compound; space group; theory; E_f [eV atom⁻¹]; measured
Be2 La1 Ni3; P6/mmm, No. 191; r2SCAN meta-GGA; -0.34; -
BiCr2AsO6; R3; r2SCAN+U; -1.88; -
Ca2 I1 Sb1; Pnma, No. 62; r2SCAN meta-GGA; -1.44; -
Ba1 Br6 Ca2; I-42m, No. 121; r2SCAN+rVV10; -2.28; -
In2 S6 Zn3; P3m1, No. 156; r2SCAN+rVV10; -0.81; -
Bi1 Na1 S2; C2/c, No. 15; DFT (PBE); -0.74; -
O6 Os1 Pb2 Sc1; C2/m, No. 12; r2SCAN+rVV10; -1.94; -
Ba1 Ga2 Rh2; I4/mmm, No. 139; r2SCAN meta-GGA; -0.71; -
Fe2 Ni1 O6 Ti1; Imma, No. 74; r2SCAN+U; -2.03; -
B6 Na1; Pm-3m, No. 221; DFT (PBE); -0.02; -
LuAsO4; I41/a; r2SCAN meta-GGA; -2.57; -
NaF; Pm-3m; r2SCAN+rVV10; -2.85; NaF (villiaumite, Fm-3m): formation enthalpy = -573.6 kJ/mol (298 K)